Computed values

hybrid DFT (HSE06) run on WMoSi2 (Imm2) finished: density of electronic states g(E) within roughly 0.2 eV on either side of the Fermi level = 0.294 states/eV per atom, mean magnitude of the group velocity on the Fermi surface = 5.240 10⁵ m/s
MACE-MPA-0 (machine-learned potential) run on Zn4Hf3SnO12 (#2) finished: θD^el = 474.4 K